Computed values

C on the Si site next to O at an interstitial site in 4H-SiC (P63mc) (4H polytype, charge 0, on the Si site with 4 C at 1.88 to 1.89 Å and the C site with 4 Si at 1.88 to 1.90 Å) was studied in DFT (r2SCAN) (remark: such values missed their lab check), where its C 1s XPS binding energy shift from the pristine host (initial-state approximation, one atom 3.0 Å away from the defect center) equals -0.04 eV, its C 1s XPS binding energy shift from the pristine host (initial-state approximation, one atom 3.4 Å away from the defect center) equals -0.33 eV, its C 1s XPS binding energy shift from the pristine host (initial-state approximation, one atom 3.5 Å away from the defect center) equals -0.30 eV, its C 1s XPS binding energy shift from the pristine host (initial-state approximation, one atom 3.6 Å away from the defect center) equals 0.09 eV, its C 1s XPS binding energy shift from the pristine host (initial-state approximation, one atom 3.7 Å away from the defect center) equals 0.14 eV and its C 1s XPS binding energy shift from the pristine host (initial-state approximation, one atom 3.9 Å away from the defect center) equals 0.26 eV.